First-principles data

According to r2SCAN+rVV10, Hg2Te in No. 44 has a density of 8.95 g/cm³, an energy above competing phases of 53 meV/atom, a cohesive energy of 1.38 eV/atom and a states at Fermi level of 0.06 per eV per atom.
According to r²SCAN, LiCoTe in F-43m has a density of 5.32 g/cm³, an energy above competing phases of 323 meV/atom, a cohesive energy of 3.17 eV/atom and a states at Fermi level of 0.11 per eV per atom.
According to r2SCAN+rVV10, CuInTe4Zr in No. 10 has a density of 6.09 g/cm³, an energy above competing phases of 72 meV/atom, a cohesive energy of 3.82 eV/atom and a states at Fermi level of 0.16 per eV per atom.
According to r²SCAN, IrO4Ti in No. 65 has a density of 7.94 g/cm³, an energy above competing phases of 72 meV/atom, a cohesive energy of 5.93 eV/atom and a states at Fermi level of 0.38 per eV per atom.
At the r²SCAN level, Mo4NaO6 in No. 127 (non-spin-polarized) shows a density of 6.43 g/cm³, a cohesive energy of 5.57 eV/atom and a states at Fermi level of 0.307 per eV per atom.
At the r²SCAN level, Ba2Mn3CuSb3Te in P4/nmm shows a density of 5.99 g/cm³, an energy above competing phases of 83 meV/atom and a cohesive energy of 3.52 eV/atom.
At the r2SCAN+rVV10 level, AsBaLi in No. 187 shows a density of 4.53 g/cm³, an energy above competing phases of 44 meV/atom and a cohesive energy of 3.45 eV/atom.
At the r2SCAN+rVV10 level, Ga3P4 in No. 8 shows a density of 3.94 g/cm³, an energy above competing phases of 27 meV/atom and a cohesive energy of 3.74 eV/atom.
At the r²SCAN level, AuBaGaSe3 in No. 129 shows a density of 6.32 g/cm³, an energy above competing phases of 196 meV/atom, a cohesive energy of 3.62 eV/atom and a states at Fermi level of 0.20 per eV per atom.
According to r²SCAN, ScTaCo4Al2 in P4/mmm has a density of 8.11 g/cm³, an energy above competing phases of -34 meV/atom, a cohesive energy of 5.25 eV/atom and a states at Fermi level of 0.21 per eV per atom.
At the r2SCAN+U level, Mg3O4V in No. 123 shows a density of 4.09 g/cm³ and an energy above competing phases of 11 meV/atom.
At the r²SCAN level, GeO6RuSi in No. 4 shows a density of 5.00 g/cm³, an energy above competing phases of 67 meV/atom and a states at Fermi level of 0.09 per eV per atom.